r2SCAN run on SrCaCo₄Ga₄ (P2/c, #13), m/n superlattice, m = 2, n = 2 finished: mean separation ⟨d⟩ between strontium and its 18 closest neighbors = 3.320 angstrom, mean separation ⟨d⟩ between calcium and its 18 closest neighbors = 3.300 angstrom